Computed values

Task: estimate the r2SCAN+rVV10 result for a cubic TiN (100)/hcp Os (101̄0) stack.
Answer: W_sep 3.14 J/m², shortest film–substrate distance 2.16 angstrom and contact potential across the interface -2.42 eV

Q: What does DFT-r2SCAN give for the (331) surface of Sc6Al2O [Fm-3m]?
A: The work function φ is 3.3 eV.